a-SiO2 with 4.1 surface OH sites per nm², etch step (*O)3SiCl + HF(g) → (*O)2SiClF + *OH (HF breaking the Si-O back bond), at the Si that starts bonded to O at 1.61, O at 1.63, O at 1.64 and Cl at 2.01 Å, whose 1.64 Å bond breaks, 1.45 nm² cell
functional: r²SCAN+rVV10
remark: this method missed its lab check on barriers; one patch of a glass that a learned potential made; one site of one small amorphous model; the surface is metastable, as it has a lower form
activation barrier (from the adsorbed state): 1.31 eV
transition-state energy (relative to the separated reactants): 0.64 eV
reverse barrier: 1.93 eV

H/Si(100)-(2×1) at one H per dimer atom, reaction Si-H* + MoO2Cl2 → Si-MoO2Cl* + HCl (with one of its O inserted into a bond of the surface), 1.18 nm² cell
functional: HSE06-D3(BJ)//r²SCAN+rVV10
remark: r2SCAN+rVV10 missed its lab check on barriers; a lower, reacted state exists; a spin crossing wasn't calculated; a structure isn't fully relaxed; other bonds change too; the saddle may be that of another motion
activation barrier (from the adsorbed state): 1.07 eV